Computed values

* a-SiO2 with 4.1 OH/nm², reaction O-H* + O-Mn(iPr-amd)* → (O)2Mn* + HiPr-amd (later ligand exchange; following O-H* + Mn(iPr-amd)2 → O-Mn(iPr-amd)* + HiPr-amd; the grafted Mn is bonded to one O and one OH of the surface; iPr-amd = N,N'-diisopropylacetamidinato), surface supercell of 1.45 nm²: r2SCAN+rVV10 (remark: one patch of a glass that a learned potential made) ΔZPE‡ -0.10 eV
* rutile TiO2 supercell (16 formula units) with 1 Pb and 2 Ta substituting for Ti atoms, most stable of the configurations tested, unstressed P1 structure, axes as in ideal rutile with a ≤ b: r2SCAN+rVV10 (remark: not checked against measurements; the rutile cell can't hold a distortion that may lower it; the cell is polar, so this may be a frozen ferroelectric's response; undoped rutile TiO2 comes out much too soft; includes local shifts around the defects) ionic polarisation (point-charge model, formal valences) 6.5 μC/cm2
* bare amorphous Al2O3, C atom (bonded to H and 2 C; one of 5 alike) of intact adsorbed aniline, coverage 0.90 per nm²: r2SCAN+rVV10 (remark: one small patch, and a learned potential made the glass) d_C-H 1.08 Å, r(C-C) 1.39 Å, height h above the top non-H atom of the adsorbate-free slab 2.0 Å
* indium gallium oxide (amorphous, 1 In per 2 Ga), O atom (bonded to 2 In and 1 Ga; 1.59 Å from the defect) at interstitial H (charge +1; as a hydroxyl; nearest metals Ga at 2.4 Å, Ga at 2.5 Å, In at 2.6 Å, Ga at 2.9 Å and In at 3.3 Å): r²SCAN (remark: not checked against measurements; a learned potential made the glass; includes a lasting rearrangement of the glass; without the cell's charged background, about 0.2 eV higher per unit of positive charge; with the core hole its sign may differ) O 1s binding energy shift without final-state effects, relative to the O average in the defect-free film -0.24 eV, initial-state chemical shift of the O 1s XPS binding energy from the same atom's defect-free value -0.06 eV
* Si(100)-(2×1), with one Cl on each dimer atom, etch step (*Si)2(*SiCl)SnCl + Cl(g) → Sn-Cl-Si, with the radical bridging the two atoms whose bond has parted (Cl• breaking the Sn-Si back bond, from the Sn side; Sn in place of the reacting Si atom), 1.18 nm² cell: r2SCAN+rVV10 (remark: its electronic state is in doubt; other bonds change too; the saddle may be that of another motion) zero-point correction to the activation barrier (from an intermediate) -0.01 eV
* monoclinic HfO2 (P21/c), Si on the Hf site next to W on the Hf site, charge 0, spin 1, about C1 symmetry, nucleus: Hf with 7 O at 2.03 to 2.30 Å, 3.32 Å from the atom with the most spin: PBEsol on HSE06 geometries atomic spin population (Voronoi partitioning) 0.007 electrons
* HfSiO4 (I41/amd), Ti on Hf's site next to a vacancy of O, charge -1, spin 1/2, about Cs symmetry, nucleus: Ti with 7 O at 2.11 to 2.27 Å, part of the defect and with the most spin: DD-PBE0 on HSE06 geometries atomic spin population (Voronoi partitioning) 0.950 electrons
* CuAl2 (I4/mcm), Os migration by the vacancy mechanism, on Al's site, paired with a vacancy of Al: optB86b-vdW on r2SCAN geometries (remark: not checked against measurements; activation energies built on it missed their lab check) migration barrier in all three dimensions 1.01 eV, energy of the highest solute–vacancy exchange transition state above the lowest-energy solute–vacancy pair 1.01 eV